At the r²SCAN level, an In atom (bonded to 4 O at 2.05 to 2.11 Å) in amorphous InGaZnO4 of low density (5.53 g/cm³) (defect-free, quenched sample 3) (remark: such values missed their lab check, which had only other elements; a learned potential made the glass) shows a quadrupole coupling C_Q of ¹¹⁵In of -137 MHz and a field-gradient asymmetry η of 0.54.